Calculated properties

Hg3TeS2 (space group Cc); r²SCAN+rVV10; magnetization M: 0.0 Bohr magnetons per atom